With hybrid DFT (HSE06), we obtain for Ba2Pd6SiAs (R-3m) a density of states within about 0.2 eV of the Fermi level of 0.341 states/eV per atom.
Calculations on the (101) surface plane of tetragonal IrLaSbO (P4/nmm, #129) (7.6 Å slab) with TM yield a density of states within about 0.2 eV of the Fermi level of 0.220 states/eV per atom.
With DFT (PBEsol), we obtain for the (110) surface plane of tetragonal NiThSi (I41md, #109) (10.0 Å slab) a density of states within about 0.2 eV of the Fermi level of 0.969 states/eV per atom.
Calculations on a (001) film of AuAg4 (about 10 Å thick ({100} on the underlying cubic axes)) with LDA (VWN) yield a density of states within about 0.2 eV of the Fermi level of 0.255 states/eV per atom.
With hybrid DFT (HSE06), we obtain for the (11-20) surface plane of rhombohedral W2Zr2C3 (R-3m, #166) (4.7 Å slab) a density of states within about 0.2 eV of the Fermi level of 0.290 states/eV per atom.
With DFT (r2SCAN), we obtain for a (101) film of ZnCaBa4 (thickness t ≈ 8 Å (ordered-cell indices), Sr substitution at the outermost Ba sites) a density of states within about 0.2 eV of the Fermi level of 1.564 states/eV per atom.
Calculations on a sheet of rhombohedral Sn2NbS6 (R-3, #148) (1L) with rVV10 yield a density of states within about 0.2 eV of the Fermi level of 0.259 states/eV per atom.
Calculations on the (10-10) surface plane of hexagonal ReO3 (P6/mmm, #191) (12.3 Å slab) with vdW-DF-cx yield a density of states within about 0.2 eV of the Fermi level of 0.259 states/eV per atom.
With hybrid DFT (HSE06), we obtain for tetragonal Ni5Cr (P4/mmm, #123) a density of states within about 0.2 eV of the Fermi level of 0.444 states/eV per atom, a spin polarisation near the Fermi level of -28.48 % and a largest spin moment on one atom of 2.509 μB.
Calculations on the (111) surface plane of cubic Ir6Zr2B (Fm-3m, #225) (13.9 Å slab) with HSEsol yield a density of states within about 0.2 eV of the Fermi level of 0.338 states/eV per atom.
Calculations on the (001) surface plane of monoclinic Al2Zn2Au5 (C2/m, #12) (15.5 Å slab) with DFT (PBEsol) yield a density of states within about 0.2 eV of the Fermi level of 0.250 states/eV per atom.
With DFT (PBEsol), we obtain for the (101) surface of Y4Sc3 (I4/mmm) (6.8 Å film) a density of states within about 0.2 eV of the Fermi level of 2.101 states/eV per atom.